DFT results

compound & space group & theory & result \\
\hline
SnO₂ & I4/m, #87 & DFT-r2SCAN & mean net atomic charge of Sn from Bader analysis 2.58 e; mean net atomic charge of O from Bader analysis -1.29 e \\
Sr₃CaMn₂FeO₁₀ & I4mm, #107 & r²SCAN+U & mean net atomic charge of Sr from Bader analysis 1.60 e; mean net atomic charge of Ca from Bader analysis 1.64 e; mean net atomic charge of Mn from Bader analysis 2.00 e; mean net atomic charge of Fe from Bader analysis 1.98 e; mean net atomic charge of O from Bader analysis -1.24 e \\
Y₂BiRuO₈ & Cmmm, #65 & DFT-r2SCAN & mean net atomic charge of Y from Bader analysis 2.26 e; mean net atomic charge of Bi from Bader analysis 2.45 e; mean net atomic charge of Ru from Bader analysis 2.16 e; mean net atomic charge of O from Bader analysis -1.14 e \\
NiPd₂Zn₅ & I4/mmm, #139 & DFT-r2SCAN & mean net atomic charge of Ni from Bader analysis -0.28 e; mean net atomic charge of Pd from Bader analysis -0.52 e; mean net atomic charge of Zn from Bader analysis 0.27 e \\
pyrochlore Sm₂Tc₂O₇ & - & DFT-r2SCAN & mean net atomic charge of Sm from Bader analysis 2.22 e; mean net atomic charge of Tc from Bader analysis 2.14 e; mean net atomic charge of O from Bader analysis -1.25 e \\
YRh₂PdB & P4/mmm, #123 & DFT-r2SCAN & mean net atomic charge of Y from Bader analysis 1.78 e; mean net atomic charge of Rh from Bader analysis -0.62 e; mean net atomic charge of Pd from Bader analysis -0.52 e; mean net atomic charge of B from Bader analysis -0.03 e \\
CeBi2O4Te & P4/mmm & r²SCAN+U & mean net atomic charge of Ce from Bader analysis 2.42 e; mean net atomic charge of Bi from Bader analysis 1.71 e; mean net atomic charge of O from Bader analysis -1.25 e; mean net atomic charge of Te from Bader analysis -0.86 e \\
Sc₈AlC₄ & I4/m, #87 & DFT-r2SCAN & mean net atomic charge of Sc from Bader analysis 1.46 e; mean net atomic charge of Al from Bader analysis -2.06 e; mean net atomic charge of C from Bader analysis -2.41 e \\